- Ba2PdAu3Al4 [P-4m2]: r2SCAN meta-GGA shear modulus 20.8 GPa, E 56.7 GPa, ν 0.36, crystallographic density Dx 8.02 g/cc, bulk modulus −V(∂P/∂V) 69.1 GPa, universal anisotropy 1.1
- Ti5VC4 [C2/m]: r2SCAN meta-GGA shear modulus 88.4 GPa, E 230 GPa, ν 0.30, crystallographic density Dx 4.80 g/cc, bulk modulus −V(∂P/∂V) 189 GPa, universal anisotropy 2.0
- La2IrPd [Amm2]: r2SCAN meta-GGA shear modulus 21.5 GPa, E 59.4 GPa, ν 0.38, crystallographic density Dx 9.73 g/cc, bulk modulus −V(∂P/∂V) 83.2 GPa, universal anisotropy 1.2
- PtSO4 [P42/m]: r2SCAN meta-GGA shear modulus 17.9 GPa, E 46.2 GPa, ν 0.29, crystallographic density Dx 5.87 g/cc, bulk modulus −V(∂P/∂V) 28.6 GPa, universal anisotropy 3.1